First-principles data

With G0W0@r²SCAN, we obtain for rhombohedral Li₄YZnP₃ [R3m] (start: r²SCAN, carriers: electrons) a smallest principal electron effective mass (G₀W₀) of 0.37 mₑ, a maximum eigenvalue of the G0W0 electron effective mass tensor of 1.88 mₑ, an assured conduction-band density of states effective mass in the G0W0 approximation of 1.71 mₑ, an electron Fermi-surface complexity factor from one-shot GW of 6.3 and an assured Nv*K* for electrons from one-shot GW of 6.3.
With G0W0@r²SCAN, we obtain for monoclinic Na₄CdP₂ [C2] (start: r²SCAN, carriers: electrons) a smallest principal electron effective mass (G₀W₀) of 0.13 mₑ, a maximum eigenvalue of the G0W0 electron effective mass tensor of 0.18 mₑ, an assured conduction-band density of states effective mass in the G0W0 approximation of 0.15 mₑ, an electron Fermi-surface complexity factor from one-shot GW of 0.9 and an assured Nv*K* for electrons from one-shot GW of 0.9.
Calculations on Zn3Be2S5 [Cm] (start: r²SCAN, carriers: electrons) with G0W0@r²SCAN yield a smallest principal electron effective mass (G₀W₀) of 0.27 mₑ, a maximum eigenvalue of the G0W0 electron effective mass tensor of 1.11 mₑ, an assured conduction-band density of states effective mass in the G0W0 approximation of 0.47 mₑ, an electron Fermi-surface complexity factor from one-shot GW of 1.2 and an assured Nv*K* for electrons from one-shot GW of 1.2.
Calculations on LiBeP [Pnma] (start: r²SCAN, carriers: electrons) with G0W0@r²SCAN yield a smallest principal electron effective mass (G₀W₀) of 0.37 mₑ, a maximum eigenvalue of the G0W0 electron effective mass tensor of 0.90 mₑ, an assured conduction-band density of states effective mass in the G0W0 approximation of 2.15 mₑ, an electron Fermi-surface complexity factor from one-shot GW of 9.4 and an assured Nv*K* for electrons from one-shot GW of 8.5.
Calculations on cubic PtSeS [F4̄3m] (start: r²SCAN, carriers: electrons) with G0W0@r²SCAN yield a smallest principal electron effective mass (G₀W₀) of 0.36 mₑ, a maximum eigenvalue of the G0W0 electron effective mass tensor of 0.36 mₑ, an assured conduction-band density of states effective mass in the G0W0 approximation of 0.77 mₑ, an electron Fermi-surface complexity factor from one-shot GW of 3.1 and an assured Nv*K* for electrons from one-shot GW of 3.1.
Calculations on trigonal Ni₃Zr₄S₈ [P3m1] (start: r²SCAN, carriers: electrons) with G0W0@r²SCAN yield a smallest principal electron effective mass (G₀W₀) of 0.87 mₑ, a maximum eigenvalue of the G0W0 electron effective mass tensor of 1.24 mₑ, an assured conduction-band density of states effective mass in the G0W0 approximation of 3.61 mₑ, an electron Fermi-surface complexity factor from one-shot GW of 7.2 and an assured Nv*K* for electrons from one-shot GW of 6.1.